DFT results

* MgPb$_4$S$_3$Se$_2$ (Cm), +3% shear, axes [001] and [010]: DFT (PBE) hole effective mass m$_h$* harmonically averaged over directions 0.225 m₀, energy difference ΔE with respect to the unstrained lattice 2.574 meV atom⁻¹, τ 1.025 GPa
* Mg$_5$Se$_2$Te$_3$ (C2/m): DFT (PBE) (remark: doubtful) hole effective mass m$_h$* harmonically averaged over directions 0.323 m₀
* Ti$_3$GeO$_8$ (Cm), biaxially strained by +3% in the (100) plane, cell otherwise fixed: DFT (PBEsol) (remark: doubtful) hole effective mass m$_h$* harmonically averaged over directions 1.955 m₀, energy difference ΔE with respect to the unstrained lattice 26.55 meV atom⁻¹
* AlGaO3 (R3c), +3.6% biaxial strain in the (0001) plane: DFT (PBE) hole effective mass m$_h$* harmonically averaged over directions 1.606 m₀, energy difference ΔE with respect to the unstrained lattice 35.44 meV atom⁻¹, half-trace of the in-plane stress tensor (compression negative) 16.01 GPa
* Al$_4$Sb$_3$P (P$\bar{4}$3m), uniaxial strain ∥ [111]: +3%, transverse dimensions constant: WC hole effective mass m$_h$* harmonically averaged over directions 0.181 m₀, energy difference ΔE with respect to the unstrained lattice 8.536 meV atom⁻¹, tension-positive uniaxial stress 3.280 GPa
* perovskite thallium manganese fluoride, uniaxial [001] strain of +1.5%: r2SCAN meta-GGA (remark: doubtful) hole effective mass m$_h$* harmonically averaged over directions 3.667 m₀
* CdZnSSe (P3m1), -2% (0001) biaxial strain: DFT (PBE) hole effective mass m$_h$* harmonically averaged over directions 0.324 m₀
* MgSn$_5$O$_6$ (P4mm), +1.2% (001) biaxial strain: PBE+D3(BJ) hole effective mass m$_h$* harmonically averaged over directions 1.642 m₀, energy difference ΔE with respect to the unstrained lattice 2.380 meV atom⁻¹, half-trace of the in-plane stress tensor (compression negative) 1.926 GPa
* In2AlN3 (P-3m1), at 8 GPa: WC (remark: doubtful) hole effective mass m$_h$* harmonically averaged over directions 0.669 m₀
* NaRb$_3$H$_4$ (Pmmm), uniaxial [010] strain of -1%: DFT-LDA hole effective mass m$_h$* harmonically averaged over directions 0.634 m₀
* Al$_5$BN$_6$ (P3m1): r2SCAN+rVV10 hole effective mass m$_h$* harmonically averaged over directions 0.806 m₀
* lutetium tantalate (LuTaO$_4$) (P2$_1$): SCAN (remark: doubtful) hole effective mass m$_h$* harmonically averaged over directions 2.983 m₀
* TiPt2S2Se4, sheet, +2% uniaxial strain along a shortest lattice vector, other dimensions held: SCAN hole effective mass m$_h$* harmonically averaged over directions 0.409 m₀
* Zr$_2$HfSiO$_8$ (Cmmm): AM05 hole effective mass m$_h$* harmonically averaged over directions 2.140 m₀
* Cd$_2$SSe (P3m1), biaxially strained by +1% in the (0001) plane, cell otherwise fixed: DFT (PBEsol) hole effective mass m$_h$* harmonically averaged over directions 0.210 m₀, energy difference ΔE with respect to the unstrained lattice 1.996 meV atom⁻¹, half-trace of the in-plane stress tensor (compression negative) 1.211 GPa
* ZnHfO$_3$ (R3c), +2% (11$\bar{2}$0) biaxial strain: DFT (PBEsol) hole effective mass m$_h$* harmonically averaged over directions 1.964 m₀
* Ga4N3Cl3, sheet, +2% uniaxial strain along a shortest lattice vector, other dimensions held: DFT-LDA hole effective mass m$_h$* harmonically averaged over directions 2.128 m₀, energy difference ΔE with respect to the unstrained lattice 4.672 meV atom⁻¹, 2D uniaxial stress σ (positive in tension) 2.950 N/m
* alpha-Hg2MoO4 (C2/c), +0.8% uniaxial strain along [001]: DFT-LDA hole effective mass m$_h$* harmonically averaged over directions 0.525 m₀
* cubic PTO: revTPSS hole effective mass m$_h$* harmonically averaged over directions 0.406 m₀
* PbGePAs (R3m): DFT-LDA (remark: doubtful) hole effective mass m$_h$* harmonically averaged over directions 0.353 m₀
* LiCu$_3$O$_2$ (R$\bar{3}$m), P = 2.5 GPa: r2SCAN+D3(BJ) hole effective mass m$_h$* harmonically averaged over directions 0.526 m₀
* W$_3$MoSe$_8$ (Pmm2), uniaxial strain ∥ [010]: +3.6%, transverse dimensions constant: PBE+D3(BJ) hole effective mass m$_h$* harmonically averaged over directions 1.006 m₀, energy difference ΔE with respect to the unstrained lattice 4.278 meV atom⁻¹, tension-positive uniaxial stress 1.706 GPa
* Ga$_2$AlAs$_3$ (Imm2): DFT (PBEsol) hole effective mass m$_h$* harmonically averaged over directions 0.128 m₀
* CNaO2 (#14): GLLB-SC (remark: doubtful: the differences between the cells may be largely numerical noise or rounding) hole effective mass m$_h$* harmonically averaged over directions 3.241 m₀